First-principles data

r2SCAN meta-GGA gives an O atom (bonded to 1 In, 2 Ga and 1 Zn; 2.64 Å from the defect) at interstitial H (charge -1; as H on metal; nearest metals Ga at 1.7 Å, Zn at 1.8 Å, Ga at 2.9 Å, Zn at 2.9 Å and Ga at 3.2 Å) in InGaZnO4 (amorphous) (remark: not checked against measurements; a learned potential made the glass; usually not the lowest form at this charge; without the cell's charged background, about 0.2 eV higher per unit of positive charge; with the core hole its sign may differ) an initial-state chemical shift of the O 1s binding energy from its mean in the defect-free film of 0.00 eV and an initial-state O 1s core-level shift (CLS) from the same atom's binding energy in the pristine structure of -0.18 eV.